Simulation summary

BiPdSbO6 (P312) by Boltzmann equation in r²SCAN → share of the lattice thermal conductivity that is tunnelling between modes at 300 K by the Boltzmann equation in r2SCAN 2.86 %, ratio of the best direction's lattice thermal conductivity to the worst's at 300 K by the Boltzmann equation in r2SCAN 1.31, lattice thermal conductivity in its worst direction at 300 K by the Boltzmann equation in r2SCAN 5.86 W/(m K), mean width of the phonons, as a share of their frequency, at 300 K by the Boltzmann equation in r2SCAN 1.00 %, mean lattice thermal conductivity at 300 K by the Boltzmann equation in r2SCAN 7.07 W/(m K)
Zr₅ScN₆ (C2/m) by r²SCAN → phonon-limited resistivity at 300 K along the best direction in r2SCAN 15.98 μΩ cm
K2Mg2O3 (P21/c) by r²SCAN → shear modulus 38 GPa, Young's modulus 97 GPa
Sn₂Cu₅ (Cmcm) by r²SCAN → volume 15.1 Å³ per atom
K₂Se₂O₇ (C2/c) by HSE06+D3 → calculated band gap 5.55 eV
GaGeO₃ (P-31m) by r²SCAN → lattice thermal conductivity along a at 300 K by the Boltzmann equation in r2SCAN 30.03 W/(m K), lattice thermal conductivity along b at 300 K by the Boltzmann equation in r2SCAN 30.03 W/(m K), lattice thermal conductivity along c at 300 K by the Boltzmann equation in r2SCAN 20.13 W/(m K), free path beyond which half of the heat is carried at 300 K by the Boltzmann equation in r2SCAN 184.5 nm, mean lattice thermal conductivity with one isotope of each element at 300 K by the Boltzmann equation in r2SCAN 27.27 W/(m K), share of the heat-carrying phonons' scattering that is by four-phonon collisions at 300 K by the Boltzmann equation in r2SCAN 2.9 %
CdMg₃Te₄ (P-4m2) by r²SCAN+rVV10, at 300 K with vibrations → volume at 300 K with vibrations by r2SCAN 33.87 Å³ per atom
Pb₄NaS₅ (Immm) by r²SCAN+rVV10 → density 6.76 g/cm³, energy above competing phases 11 meV/atom, cohesive energy 3.62 eV/atom, states at Fermi level 0.36 per eV per atom